OFR2 run on trigonal Pt2Se8SnTi in P3m1, no. 156 finished: N(E) within ~0.4 eV of E_F = 0.214 states/eV per atom
r²SCAN+D3(BJ)-ATM run on monoclinic B3V in C2/m, no. 12 finished: N(E) within ~0.4 eV of E_F = 0.171 states/eV per atom
rMS-RPBEl run on trigonal ordered Ta0.5Nb0.5C in P31m, no. 157 finished: N(E) within ~0.4 eV of E_F = 0.494 states/eV per atom
BEEF-vdW run on Mn2IrCo2PtGa2 in P-4m2 finished: N(E) within ~0.4 eV of E_F = 0.430 states/eV per atom, spin polarisation near the Fermi level = 56.17 %, maximum site-projected spin moment = 3.267 Bohr magnetons
vdW-DF3-opt2 run on Ca3Pt4Ga4 in I-42m, neutral Ca vacancy (site 2 of 2), 33-atom cell finished: N(E) within ~0.4 eV of E_F = 0.403 states/eV per atom
DFT-PBEsol run on SrPdCuAsSb in Cmme, P substituting for As, 1 in 6 finished: N(E) within ~0.4 eV of E_F = 0.437 states/eV per atom
DFT-r2SCAN run on Ni6BSn2 in Fm-3m finished: N(E) within ~0.4 eV of E_F = 0.566 states/eV per atom
DFT (LDA) run on monoclinic AsGeSc4Te2 in P2/m, no. 10, Al_As center, on 1 of 4 sublattice sites finished: N(E) within ~0.4 eV of E_F = 0.355 states/eV per atom
r²SCAN+rVV10 run on hexagonal FePd12Ti3 in P-6m2, no. 187, Fe_Ti^× center (site 2 of 2), 48-atom host supercell finished: N(E) within ~0.4 eV of E_F = 0.489 states/eV per atom, spin polarisation near the Fermi level = -8.54 %, net spin magnetisation per cell = 18.36 Bohr magnetons, maximum site-projected spin moment = 3.680 Bohr magnetons
r²SCAN+D3(BJ)-ATM run on La6Ga2NO in Fm-3m, neutral Ga vacancy, 30-atom cell finished: N(E) within ~0.4 eV of E_F = 0.712 states/eV per atom
DFT-PBEsol run on rocksalt CTi in Fm-3m, no. 225, As_Ti center, on 1 of 16 sublattice sites finished: N(E) within ~0.4 eV of E_F = 0.219 states/eV per atom
DFT-PBEsol run on cubic Co7Ta in Fm-3m, no. 225, V_Co^× center (next to 12 Co), 32-atom host supercell finished: N(E) within ~0.4 eV of E_F = 1.176 states/eV per atom, spin polarisation near the Fermi level = -50.52 %, maximum site-projected spin moment = 1.904 Bohr magnetons
DFT-HSE06 run on cubic Cl6NbRb2 in Fm-3m, no. 225, Bi_Nb center, on 1 of 4 sublattice sites (remark: doubtful: the average over energy may be far from the value at the Fermi level itself, and can even change the other way) finished: N(E) within ~0.4 eV of E_F = 0.545 states/eV per atom
DFT-r2SCAN run on trigonal CoHf6P2 in P31m, no. 157 finished: N(E) within ~0.4 eV of E_F = 0.654 states/eV per atom
DFT-PBEsol run on orthorhombic Nb2Pd in Fmmm, no. 69, W_Nb center, on 1 of 18 sublattice sites finished: N(E) within ~0.4 eV of E_F = 0.709 states/eV per atom
AM05 run on D03 Fe3Ga, Ni_Ga center, on 1 of 8 sublattice sites finished: N(E) within ~0.4 eV of E_F = 0.982 states/eV per atom, spin polarisation near the Fermi level = -44.84 %, net spin magnetisation per cell = 54.45 Bohr magnetons, maximum site-projected spin moment = 2.493 Bohr magnetons